DFT results

Calculations on MgCd2BeSSe3 in Pm with PET-OMAD-S (machine-learned potential) yield a lowest zone-centre optic mode frequency (negative when imaginary) of 25.30 cm^-1.
With EAM (force field), we obtain for Ta5Fe in P4/mmm (-2.4% biaxial strain in the (100) plane) a lowest zone-centre optic mode frequency (negative when imaginary) of 58.45 cm^-1.
With SevenNet-l3i5 (machine-learned potential), we obtain for Ni2ZrHf in Amm2, No. 38 a lowest zone-centre optic mode frequency (negative when imaginary) of 85.69 cm^-1.
Calculations on TaInO4 in C2/m, No. 12 with PBEsol yield a lowest zone-centre optic mode frequency (negative when imaginary) of 67.65 cm^-1, a one-third of the trace of the high-frequency dielectric tensor of 4.277 and a long-wavelength refractive index n∞ averaged over polarisation directions of 2.068.
Calculations on Sc2Te3 in P21/m, No. 11 with SevenNet-0 (machine-learned potential) yield a lowest zone-centre optic mode frequency (negative when imaginary) of 42.52 cm^-1.
Calculations on W5Nb2 in R-3m, No. 166 (ε_biax = -0.5% in the (0001) plane) with HSE06 (remark: doubtful: differences from other cells or methods may come from unequal k-meshes, smearings or other settings) yield a lowest zone-centre optic mode frequency (negative when imaginary) of 144.5 cm^-1.
With PBEsol, we obtain for GaIn4ScN6 in C2/m, No. 12 a lowest zone-centre optic mode frequency (negative when imaginary) of 63.98 cm^-1.
With r2SCAN, we obtain for HgCdSTe in Cm, No. 8 a lowest zone-centre optic mode frequency (negative when imaginary) of 18.72 cm^-1.
Calculations on Rh2Ta in Cmcm, No. 63 with PBEsol yield a lowest zone-centre optic mode frequency (negative when imaginary) of 93.57 cm^-1.
Calculations on ZnPdPtSr in R3m, No. 160 with MACE-MPA-0 (machine-learned potential) yield a lowest zone-centre optic mode frequency (negative when imaginary) of 68.36 cm^-1.
Calculations on Ga7P3As4 in R3m, No. 160 with PET-OMAD-S (machine-learned potential) yield a lowest zone-centre optic mode frequency (negative when imaginary) of 34.92 cm^-1, an isotropic average of the lattice thermal conductivity tensor at 300 K of 23.62 W m⁻¹ K⁻¹, a phonon thermal conductivity perpendicular to the c-axis at 300 K of 26.74 W m⁻¹ K⁻¹, a c-axis lattice thermal conductivity at 300 K of 17.37 W m⁻¹ K⁻¹ and a lattice thermal conductivity (κxx + κyy + κzz)/3 at 300 K with one isotope per element of 24.12 W m⁻¹ K⁻¹.
Calculations on SnGe4C in I-4m2, No. 119 (at 3 GPa) with LDA yield a lowest zone-centre optic mode frequency (negative when imaginary) of 53.08 cm^-1.